Crystal & Symmetry & Case & Theory & Remark & Result \\
\hline
HBr on a suspended single layer of WSe$_{2}$ & - & undissociated, 0.66 molecules/nm² & r²SCAN+rVV10 & not checked against measurements & adsorption energy, negative when adsorption is favourable -0.18 eV \\
Ru (elemental ruthenium) & #194 & hydrogen interstitial defect & r²SCAN + defect scattering theory & - & Tr(Δρ$_{0}$)/(3c) (c → 0) 0.306 μΩ cm per at.%; a-axis residual resistivity per atomic percent in the dilute limit 0.335 μΩ cm per at.%; specific residual resistivity along the c axis (dilute limit) 0.250 μΩ cm per at.% \\
gaseous AlMe(PH3) & - & name: methyl(phosphine)aluminium & ωB97M-V//ωB97X-D3(BJ) & - & energy of the relaxed cation relative to the cation at the neutral geometry -0.45 eV \\
monoclinic ZrO2 & P21/c & C on O's site, charge +2, spin 1, on the O site with 3 Zr at a mean 2.09 Å, about C1 symmetry, nucleus: Zr with 6 O at 2.03 to 2.19 Å and 1 C at 2.40 Å, 2.4 Å from the atom with the most spin & PBEsol on HSE06 geometries & this charge is never the stable one; the ground state is unsure; the isotropic part lacks core polarization & anisotropic component (A∥ − A$_{iso}$)/2 of the ⁹¹Zr hyperfine tensor -5.52 MHz \\
gaseous Al(dmap)Cl2 & - & dmap: 1-dimethylamino-2-propoxide & PBE0-D3(BJ) & - & dipole moment (magnitude) 6.64 D; HOMO energy -7.70 eV; calculated HOMO-LUMO gap (E$_{LUMO}$ − E$_{HOMO}$) 7.18 eV; zero-point vibrational energy (ZPVE) 467.2 kJ mol⁻¹; standard molar entropy at 298 K 458 J/(mol K) \\
clean Al(111) surface & - & C atom (bonded to 3 H and C) of intact adsorbed acetic acid, at a coverage of 0.91/nm² & RPBE ΔSCF on r²SCAN+rVV10 geometries & its lab check passed, but had no case like this & E$_{B}$(C 1s) (E$_{F}$ = 0, calibrated to one experimental line) 285.13 eV \\
wurtzite AlN in which Zn replaces 8.33% of the cations and O replaces 8.33% of the anions & - & σ = 0, Al$_{44}$Zn$_{4}$N$_{44}$O$_{4}$ SQS (one configuration), homogeneous P reversal, wurtzite → h-BN-like → inverted wurtzite & DFT (r2SCAN) & the same calculation in r2SCAN+rVV10 missed its lab check; real films switch at far lower fields & ideal coercive field from the steepest point of the switching energy profile, forward 31.8 MV/cm; theoretical intrinsic coercivity from the steepest slope of the polarization-reversal path, backward 30.6 MV/cm \\
low-density a-InGaZnO$_{4}$ (ρ = 5.24 g/cm³) & - & Ga atom (bonded to 4 O; 3.94 Å from the defect) (the lower in coupling of 2 such) at interstitial H (charge +1; as a hydroxyl; nearest metals Zn at 2.7 Å, Zn at 2.7 Å, Zn at 2.7 Å, Zn at 3.5 Å and In at 3.8 Å) & HSE06 on r²SCAN geometries & such values missed their lab check; a learned potential made the glass & C_Q(⁷¹Ga) -31.8 MHz \\
SiI$_{4}$ on the Mo/Si-terminated (110) surface of tetragonal MoSi$_{2}$ & - & - & rev-vdW-DF2 & - & d(I_ads–Mo_surf), shortest 2.82 Å; minimum Si-Si bond length between adsorbate and surface 2.62 Å; longest I-Si bond length in the adsorbate 2.74 Å \\
the reaction WOF* → WO* + F* on Si-terminated tetragonal WSi2(112) & - & - & harmonic transition-state theory on rev-vdW-DF2 & this method missed its lab check on barriers & log10 of the forward rate constant in s⁻¹ at 200 °C 3.3; log10 of the forward rate constant in s⁻¹ at 300 °C 4.9; log10 of the forward rate constant in s⁻¹ at 400 °C 6.1; common logarithm of the rate constant of the back reaction in s⁻¹ per site, at 300 °C and unit coverages 1.4 \\
amorphous indium gallium oxide (In:Ga = 2:1 in atomic ratio) with interstitial oxygen & - & site forming a peroxide in charge state 0, one O bonded to Ga (2.07 Å) and two In (2.31 and 2.55 Å), the other to two In (2.14 and 2.19 Å) & hybrid DFT (HSE06) & a learned potential made the glass; not checked against measurements, and a related check on crystals missed; one site in one model & trap level E$_{t}$ − E$_{v}$ (0/−2) 1.76 eV \\
N$_{2}$H$_{4}$* dissociation to NH$_{2}$NH* + H* on F/Mo(110) with 7.1 F atoms/nm² & - & in-plane cell area 1.12 nm² & optB88-vdW//rev-vdW-DF2 & the same calculation in rev-vdW-DF2 missed its lab check on clean surfaces' barriers; the layer rearranges into a higher form than its reference, and a lower one may exist; any barrier to entering the layer is left out & transition-state level on the energy profile, with the gas-phase reactant as zero -0.84 eV \\
gaseous CF2C & - & - & ωB97M-V//ωB97X-D3(BJ) & not checked against measurements & EA_ad 2.24 eV \\
electron-impact cracking of LaCl$_{3}$(C$_{2}$H$_{4}$) gas to LaCl$_{3}$⁺ + C$_{2}$H$_{4}$ + 2e⁻ & - & - & PBE0-D3(BJ)//ωB97X-D3(BJ) & not checked against measurements & thermochemical threshold at 0 K 10.61 eV \\
non-crystalline In–Ga–Zn oxide with [In]:[Ga]:[Zn] = 10:1:1 & - & O atom (bonded to 3 In and 1 Ga at 1.85 to 2.23 Å), pristine structure from quench run 4 & r²SCAN with semicore states & such values missed their lab check; a learned potential made the glass & ¹⁷O quadrupole coupling C_Q (eQV_zz/h) 2.08 MHz \\
non-crystalline In–Ga–Zn oxide with [In]:[Ga]:[Zn] = 3:1:2 & - & O atom (bonded to 3 In and 1 Ga at 2.10 to 2.36 Å), pristine structure from quench run 4 & DFT (r2SCAN) & such values missed their lab check; a learned potential made the glass & ¹⁷O quadrupole coupling C_Q (eQV_zz/h) -3.33 MHz; EFG tensor asymmetry 0.50 \\